First-principles data

At the RPBE//rev-vdW-DF2 level, the decomposition of surface-bound MoO(OH)Cl2 to surface-bound MoO2Cl2 and hydrogen adatom on Mo(321) shows a reaction barrier measured from the adsorbed reactant of 0.89 eV.
According to RPBE//rev-vdW-DF2, scission of surface-bound CH2OH into surface-bound CH2 and OH on Ru(10-15) has a reaction barrier measured from the adsorbed reactant of 0.50 eV.
According to r2SCAN+rVV10//rev-vdW-DF2, HCOOH(ads) → COOH(ads) + H(ads) on Rh(111) at a CO precoverage of 9.9 nm⁻² (lateral cell area: 1.01 nm²) (remark: the same calculation in rev-vdW-DF2 missed its lab check on clean surfaces' barriers; the slab's lower magnetic state isn't used) has a reaction barrier measured from the adsorbed reactant of 1.20 eV, an activation energy of the reverse reaction from the separately adsorbed products of 0.93 eV and a transition-state level on the energy profile, with the gas-phase reactant as zero of 0.02 eV.
According to optB88-vdW//rev-vdW-DF2, the reaction SiCl3N(CH3)2* → SiCl2N(CH3)2* + Cl* on Ru/Si-terminated CsCl-type RuSi(110) (remark: the same calculation in rev-vdW-DF2 missed its lab check) has a reaction barrier measured from the adsorbed reactant of 0.89 eV and a transition-state level on the energy profile, with the gas-phase reactant as zero of 0.07 eV.
At the rev-vdW-DF2 level, the reaction Ru(Me-amd)2(CO)* → Ru(Me-amd)(CO)* + Me-amd* on Al-terminated RuAl(100) (Me-amd: N,N'-dimethylacetamidinate) (remark: this method missed its lab check; the barrier may be too low, as DFT didn't follow the whole path) shows a reaction barrier measured from the adsorbed reactant of 0.39 eV.